DFT results

formula; symmetry; system; functional; remark; γ_surf [J m-2]
monoclinic AlGaIn2Te4; C2; (100) surface plane, 7.0 Å thin film; DFT-HSE06; doubtful: it includes the strain energy of another functional's geometry; 0.25
NaSO2Br; P21/m; (010) surface, 5.5 Å film; DFT-r2SCAN; -; 0.11
monoclinic Nb10Ta; C2/m; (100) surface plane, 16.2 Å thin film; DFT-HSE06; doubtful: it includes the strain energy of another functional's geometry; 2.40
AuAg5Zn6; Cmmm; (010) surface, 13.1 Å film; DFT-PBEsol; -; 1.07